* Bi4Ge3O12 (I-43d), As_Bi, 1 in 8: optB88-vdW calculated largest spacing between adjacent energy levels near the Fermi level 3.677 eV, calculated E_LUMO − E_HOMO 3.677 eV; vs measured: undoped Bi4Ge3O12 (eulytite, I-43d): band gap 4.1 eV (298 K, approximate)
* Cs2Pt3Se4 (Fmmm): DD-RSH-CAM calculated largest spacing between adjacent energy levels near the Fermi level 2.796 eV, calculated E_LUMO − E_HOMO 2.796 eV